formula; symmetry; case; method; result
CoBr2; -; sheet, +2.4% uniaxial strain along a shortest lattice vector; optB88-vdW; "average DOS within approximately ±0.2 eV of the Fermi level 0.770 states/eV per atom; spin polarisation near the Fermi level -53.00 %; largest local magnetic moment (spin contribution) 2.386 μB"
CoSiW2; F-43m, no. 216; -; WC; "average DOS within approximately ±0.2 eV of the Fermi level 0.544 states/eV per atom; mean Fermi velocity ⟨v_F⟩ 3.513 10⁵ m/s; spin polarisation near the Fermi level 53.78 %; largest local magnetic moment (spin contribution) 0.816 μB"
Cu2Sb; P4/nmm, no. 129; +0.75% biaxial strain in the (001) plane; r²SCAN; "average DOS within approximately ±0.2 eV of the Fermi level 0.278 states/eV per atom; E_strain 0.794 meV atom⁻¹; average of the two in-plane principal stresses (tension taken as positive) 1.044 GPa"
Sn2SiGe3; Imm2; +1% biaxial strain in the (001) plane; rSCAN; average DOS within approximately ±0.2 eV of the Fermi level 0.028 states/eV per atom
NiCu5; C2/m; -; TPSS; average DOS within approximately ±0.2 eV of the Fermi level 0.411 states/eV per atom
face-centered cubic Al; -; +2% uniaxial strain along [111]; GGA-PBE; "average DOS within approximately ±0.2 eV of the Fermi level 0.399 states/eV per atom; mean Fermi velocity ⟨v_F⟩ 15.19 10⁵ m/s; E_strain 1.247 meV atom⁻¹; uniaxial stress σ (positive in tension) 2.007 GPa"
ordered Zr0.25Ti0.75N; C2/m, no. 12; +1.5% uniaxial strain along [001]; TPSS; average DOS within approximately ±0.2 eV of the Fermi level 0.409 states/eV per atom
Pd2Si; P6_3/mmc, no. 194; at 6 GPa; GGA-PBE; average DOS within approximately ±0.2 eV of the Fermi level 0.446 states/eV per atom